Within TASK, an arsenic vacancy with H added, close to the interface between Al₂O₃ and In-terminated InAs(001) (2.0 Å into InAs from interface 1 (cation-terminated top (001) face of InAs, in contact with Al₂O₃)) (remark: one site in one model; shallow levels aren't counted; the passivant doesn't stay bonded at the defect; includes a wider rearrangement of the stack; its depth differs with its charge) is found to have a thermodynamically stable charge state for EF at the InAs valence band maximum of 2 e and a q(EF = E_CBM), InAs of -2 e.